{"compound": "beta-germanium(IV) nitride", "system": "S incorporated on the N sublattice, Wyckoff site 6h, x = 0.33, y = 0.3, z = 0.25", "method": "r2SCAN with HSE06 band edges", "remark": "further charges may be stable", "(+/0) thermodynamic transition level below the conduction band edge [eV]": 0.17}
{"compound": "intermetallic Sr2Au3In6", "space_group": "P-62m, no. 189", "system": "197Au nuclear gamma resonance (NGR) spectrum", "method": "r²SCAN", "Au quadrupole splitting [mm/s]": -1.19, "electric field gradient Vzz at Au [×10²¹ V/m²]": -10.0, "(Vxx − Vyy)/Vzz at the Au site": 0.87}